compound  space group  theory  result
tetragonal BeZnSi2P4  No. 82  r2SCAN  3d orbital population per Zn atom (occupied states) 10; normalized first moment of the occupied Zn 3d projected density of states about the VBM -6.71 eV; 3p orbital population per Si atom (occupied states) 2.4; 3p orbital population per P atom (occupied states) 3.9; normalized first moment of the occupied P 3p projected density of states about the VBM -3.17 eV
monoclinic CsRb2KSb2O5  No. 8  r2SCAN shifted to the HSE06 gap  refractive index at 589 nm in a direction 19° from the a axis 1.77; refractive index n along [010] at λ = 589 nm 1.85; n at 589 nm along the indicatrix axis 27° from the crystallographic c axis 1.86
tetragonal InWOF2  No. 123  r2SCAN+U shifted to the HSE06 gap  n(E ⊥ c) at 589 nm 2.73; refractive index for 589 nm light polarised parallel to the c-axis 2.89
Co4RhIr3  C2/m  r2SCAN  magnitude of the spin contribution to the cobalt magnetic moment in the presence of SOC 2.01 Bohr magnetons
tetragonal CuAuGa4  No. 123  r2SCAN  Re ε_r at 633 nm wavelength -8.4; imaginary permittivity ε″ at 633 nm 26
Ti9C2N4  P-3c1  r2SCAN  3d orbital population per Ti atom (occupied states) 2.7; occupied Ti 3d band centre relative to E_F -2.32 eV; 2p orbital population per C atom (occupied states) 3.4; occupied C 2p band centre relative to E_F -3.46 eV; 2p orbital population per N atom (occupied states) 4.2; occupied N 2p band centre relative to E_F -5.01 eV
tetragonal La2ZrPt3Si4  No. 115  HSE06  calculated band-gap energy 0.0 eV
orthorhombic Ho3Ag4Sn4  No. 71  r2SCAN  Re ε_r at 633 nm wavelength 7.2; imaginary permittivity ε″ at 633 nm 19
yellow-phase CsSnI3  Pnma  r2SCAN+rVV10  energy spacing of the two uppermost valence bands 0.00 eV
Li2VTeO6  Pnn2  HSE06  calculated band-gap energy 2.5 eV
Pt2CoGa  I4/mmm  r2SCAN  absolute value of eQV_zz/h at the gallium nucleus 6.18 MHz; highest NQR transition frequency for Ga 3.09 MHz
orthorhombic Sr4AlSn3  No. 25  r2SCAN  DOS at the Fermi level (SOC included) 0.27 per eV per atom